Simulation summary

| Compound | Symmetry | Case | Method | Remark | Result |
|---|---|---|---|---|---|
| free-standing wz-GaN(0001) (bulk space group P6_3mc, thickness of 6 cation layers) | - | 2×2 supercell, 2 Cl⁻ adsorbed on the positive surface and as many H⁺ on the negative surface per 35 Å² cell | r²SCAN+rVV10 | not checked against measurements | mean bond length in cation layer 1 (counted from the polarization's positive face) 1.977 Å; mean bond length in cation layer 2 (counted from the polarization's positive face) 1.933 Å; mean bond length in cation layer 3 (counted from the polarization's positive face) 1.939 Å; mean bond length in cation layer 4 (counted from the polarization's positive face) 1.939 Å; mean bond length in cation layer 5 (counted from the polarization's positive face) 1.939 Å; mean bond length in cation layer 6 (counted from the polarization's positive face) 1.922 Å |
| gaseous CoCp(PF3) | - | name: (cyclopentadienyl)(trifluorophosphine)cobalt | B2GP-PLYP-D3(BJ)//ωB97X-D3(BJ) | not checked against measurements; a ground state's spin is unsure | adiabatic ionization energy 7.75 eV |
| SiH₂I on the Si-terminated (110) surface of Mo₃Si precovered with 7.4 Br/nm² | - | slab cell with a surface area of 1.35 nm² | optB88-vdW//rev-vdW-DF2 | the same calculation in rev-vdW-DF2 missed its lab check on clean surfaces; the layer rearranges into a higher form than its reference, and a lower one may exist | formation energy (against SiH4(g), HI(g) and H2(g)) -0.36 eV |
| Mo–N(CH₃)₂ bond scission step Mo((CH₃)₃CN)2(N(CH₃)₂)2* → Mo((CH₃)₃CN)2(N(CH₃)₂)* + N(CH₃)₂* on an Mo(321) surface carrying 16.2 B atoms nm⁻² | - | slab cell with a surface area of 1.67 nm² | rev-vdW-DF2 | this method missed its lab check on clean surfaces' barriers; an adsorbed state may be short-lived | activation barrier from the adsorbed reactant 0.19 eV |
| adlayer of Cp on Al/Cu-terminated θ-CuAl2(101) | - | slab cell with a surface area of 1.88 nm² | rev-vdW-DF2 | not checked against measurements | mean formation energy per adsorbate (4.8 per nm², against CH4(g) and H2(g)) 5.78 eV; mean formation energy per adsorbate (5.3 per nm², against CH4(g) and H2(g)) 6.00 eV |
| alpha-Al₂O₃ | - | Bi atom occupying an Al lattice site, charge +1, spin 1/2, about C3 symmetry, nucleus: Al with 6 O at 1.84 to 2.01 Å, 2.93 Å from the atom with the most spin | DD-PBE0 on HSE06 geometries | - | quadrupole coupling eQVzz/h of ²⁷Al 4.05 MHz; net spin on the atom (in its Voronoi cell) -0.001 electrons |
| Cl-terminated Si(100)-(2×1), one Cl per dimer atom | - | etch step (*O)2(*SiCl)SiCl + Cl(g) → (*O)2SiCl2 + *SiCl• (Cl• breaking the Si-Si dimer bond; O inserted in two of its back bonds), 1.18 nm² slab cell | transition-state theory on r²SCAN+rVV10 | this method missed its lab check on barriers; a lower path may exist; semilocal DFT tends to lower or remove radicals' barriers | log10 of the rate constant of crossing the barrier in s⁻¹ (from the adsorbed state, 25 °C) 6.6; log10 of the rate constant of crossing the barrier in s⁻¹ (from the adsorbed state, 250 °C) 9.1; log10 of the rate constant of crossing the barrier in s⁻¹ (from the adsorbed state, 600 °C) 10.4 |
| Al(CH3CH(CH2)CH3)2(Me-amd) adsorbed on Al-terminated NiAl(100) | - | Me-amd: N,N'-dimethylacetamidinate | r²SCAN+rVV10//rev-vdW-DF2 | the same calculation in rev-vdW-DF2 missed its lab check; some starts fell apart, so it may be short-lived | adsorption energy (negative if bound) -3.36 eV; formation energy (against Al(s), CH4(g), NH3(g) and H2(g)) 6.28 eV |
| gas-phase reaction AlMe2(tBu) → AlHMe2 + Me2C=CH2 | - | - | transition-state theory on ωB97M(2)//PBE0-D3(BJ) | not checked against measurements | log10 of the high-pressure rate constant in s⁻¹ (200 °C) -2.7; log10 of the high-pressure rate constant in s⁻¹ (300 °C) 0.0; log10 of the high-pressure rate constant in s⁻¹ (400 °C) 1.9 |
| 6-coordinate surface site on α-AlF₃(011̄2) | - | reaction Al* + F* + Htfac(g) → Al(tfac)* + HF(g) (tfac = trifluoroacetylacetonate) at a top Al atom (originally bonded to 6 F), 1.92 nm² slab cell | rev-vdW-DF2//r²SCAN+rVV10 | not checked against measurements | reaction energy of the ligand's uptake -1.11 eV |
| ordered AlSb₀.₅As₀.₅ | P4̄m2 | B atom occupying an As lattice site, chemically ordered alloy | hybrid DFT (HSE06) | spin-orbit coupling matters here, and is left out; may be too deep | transition level above valence band (0/-1) 0.26 eV; transition level below conduction band (0/-1) 1.08 eV; transition level above valence band (-1/-2) 0.50 eV; transition level below conduction band (-1/-2) 0.84 eV |
| amorphous In-Ga-Zn oxide (In:Ga:Zn = 5:1:6) | - | O atom (bonded to 4 Zn; 2.90 Å from the defect) at an O vacancy with one H 3.7 Å away (charge -1; as H on metal; the missing O was bonded to 2 In and 2 Zn; the metals nearest to the vacant site are Zn at 1.8 Å, In at 2.0 Å, Zn at 2.3 Å, In at 2.7 Å and In at 3.4 Å) | HSE06 on r²SCAN geometries | such values missed their lab check; a learned potential made the glass; it may ionize in a larger cell; metals trap two of the electrons, and in HSE06 such forms are almost never as stable as charge +1; the sign means little, as η is near 1 | quadrupole coupling C_Q of ¹⁷O 2.52 MHz |